{"formula": "BeCdSe₂", "sg": "Pmn2₁", "case": "Mg atom occupying a Be lattice site, 1 out of 8", "xc": "HSE06", "substitution energy E_sub [eV]": -1.01}
{"formula": "bixbyite In2O3", "sg": "Ia-3", "case": "Ge substituting for In (site 1 of 2), 1 in 16", "xc": "vdW-DF2", "remark": "doubtful: it includes the strain energy of another functional's geometry", "substitution energy E_sub [eV]": 0.90}
{"formula": "Y₂ScAs₂", "sg": "P4/mbm", "case": "Al atom occupying an As lattice site, 1 out of 12", "xc": "SevenNet-0 (machine-learned potential)", "substitution energy E_sub [eV]": 1.95}
{"formula": "PdGeS2Se", "sg": "C2/m", "case": "O substituting for S (2-fold site), 1 in 12", "xc": "rVV10", "substitution energy E_sub [eV]": -1.28}
{"formula": "Fe₂Co₃Ge", "sg": "P3̄m1", "case": "Cr atom occupying a Fe lattice site (site 2 of 3), 1 out of 12", "xc": "r²SCAN", "substitution energy E_sub [eV]": 0.30}
{"formula": "Sc₄FeCo₃", "sg": "I4/mmm", "case": "Rh atom occupying a Co lattice site (site 1 of 2), 1 out of 12", "xc": "OFR2", "remark": "doubtful: it includes the strain energy of another functional's geometry", "substitution energy E_sub [eV]": -1.23}
{"formula": "Al₇P₂AsSb₄", "sg": "R3m", "case": "Sn atom occupying a Sb lattice site (site 1 of 4), 1 out of 16", "xc": "PBEsol", "substitution energy E_sub [eV]": 0.93}
{"formula": "BaPd6Sb4", "sg": "P-6m2", "case": "Sn substituting for Sb (9-fold site), 1 in 12", "xc": "PBEsol", "substitution energy E_sub [eV]": -0.22}
{"formula": "Ir2AuTe4", "sg": "Fd-3m", "case": "I substituting for Te, 1 in 32", "xc": "HSE06", "substitution energy E_sub [eV]": 0.47}
{"formula": "Sr₂CaWN₄", "sg": "Pmn2₁", "case": "Ta atom occupying a W lattice site, 1 out of 4", "xc": "HSE06", "substitution energy E_sub [eV]": 0.70}
{"formula": "Ra₂ZrSnO₆", "sg": "Fm3̄m", "case": "Rb atom occupying a Ra lattice site, 1 out of 8", "xc": "SCAN", "remark": "doubtful: it includes the strain energy of another functional's geometry", "substitution energy E_sub [eV]": 4.51}
{"formula": "AgHg₂GaTe₄", "sg": "I4̄2m", "case": "Sb atom occupying a Te lattice site, 1 out of 16", "xc": "PBEsol", "substitution energy E_sub [eV]": 0.85}